Calculations on C4H4Cl2HgN2O in P21/c (at 3 GPa) with rVV10 yield a calculated minimum direct energy gap of 2.811 eV.
Calculations on Y2ScGaO6 in R-3, no. 148 with GW (G0W0@HSE06) yield a calculated minimum direct energy gap of 6.798 eV and a median photon energy of the optical transitions of 10.75 eV.
With DFT (PBEsol), we obtain for BaIrF6 in R-3m, no. 166 (+1.5% uniaxial deformation along [11-20]) a N(E) within ~0.2 eV of E_F of 0.930 states/eV per atom, a spin polarization around the Fermi energy of -97.87 %, a highest spin moment of any atom of 0.687 Bohr magnetons, an energy difference ΔE with respect to the unstrained lattice of 0.552 meV per atom and a longitudinal stress in uniaxial tension (+) or compression (−) of 0.811 GPa.
With HISS+SOC, we obtain for 2H-TaSe2 in P63/mmc (-3% uniaxial strain along [11-20], other dimensions held) a N(E) within ~0.2 eV of E_F of 0.441 states/eV per atom.